Simulation summary

W2Ru3Ni (space group Cm) / HISS / calculated electronic band gap 0.0 eV
monoclinic Rb₂BaCd₂S₄ (space group C2/m, #12) / PBEsol+D3(BJ) / calculated electronic band gap 1.6 eV
orthorhombic InAlPAs (space group Pmm2, #25), at p = 1.5 GPa / AM05 / calculated electronic band gap 1.1 eV
monoclinic LiCdCl₃ (space group C2/m, #12) / HSE06+D3(BJ) / calculated electronic band gap 4.9 eV
Ag2ZnI4 (space group Aem2) / HSE / calculated electronic band gap 2.5 eV
hexagonal ScP (space group P6̄m2, #187) / rSCAN / calculated electronic band gap 0.0 eV [measured: ScP (Fm-3m): band gap = 1.1 eV (p to d gap)]
rhombohedral SnGeSeTe (space group R3m, #160), uniaxial [0001] strain of +2% / HSE / calculated electronic band gap 0.3 eV
rhombohedral ordered Mg₀.₈Zn₀.₂Se (space group R3̄m, #166) / r²SCAN / calculated electronic band gap 1.5 eV
tetragonal CaTiO3 (space group I4/mcm), +1.5% uniaxial strain along [110], other dimensions held / HSE / calculated electronic band gap 3.8 eV [measured: unstrained CaTiO3 (orthorhombic, Pnma): band gap = 3.6 eV]
monoclinic AlSbSe (space group P2₁/m, #11) / MS2 / calculated electronic band gap 1.4 eV
cubic Cs₂InBiI₆ (space group Fm3̄m, #225), +3% isotropic strain within the (111) plane / TPSSh / calculated electronic band gap 1.2 eV
triclinic CuAgAl₂S₃Te (space group P1, #1), P1 atomic arrangement with 50% mixed pairs / r²SCAN / calculated electronic band gap 1.1 eV